{"compound": "Zn4Si3GeN8", "space_group": "P1", "system": "at 6 GPa", "method": "r²SCAN+SOC", "calculated band gap [eV]": 3.76}
{"compound": "Sr2AgZn", "space_group": "P4/mmm", "method": "SG4", "remark": "without LO-TO splitting", "highest zone-center phonon frequency [cm⁻¹]": 122}
{"compound": "TaTiCN", "space_group": "R3m", "method": "hybrid DFT (HSE06)", "density of states within about 0.2 eV of the Fermi level [states/eV per atom]": 0.277, "mean Fermi velocity [10⁵ m/s]": 7.874}
{"compound": "MgCd3Te3S", "space_group": "Cm", "method": "hybrid DFT (HSE06)", "density [g/cm³]": 5.026, "mean distance to the nearest neighbour [Å]": 2.635, "lattice constant a [Å]": 9.002, "lattice constant b [Å]": 8.995, "lattice constant c [Å]": 7.768, "β of the conventional cell [°]": 125.3}
{"compound": "Zr2PtS6", "space_group": "P-3m1", "system": "+3% uniaxial strain along [1-100], other dimensions held", "method": "LAK", "calculated smallest direct gap [eV]": 1.629}
{"compound": "Pb4CGe3", "space_group": "P-4m2", "system": "+1.5% biaxial strain parallel to (001)", "method": "DFT (r2SCAN)", "volume [Å³ per atom]": 28.7}
{"compound": "NbV2RuN4", "space_group": "P3m1", "method": "DFT (PBEsol)", "bulk modulus [GPa]": 341}
{"compound": "Ag2CuGeS4", "space_group": "I-4", "method": "PET-OMat-S (machine-learned potential)", "volume [Å³ per atom]": 21.2}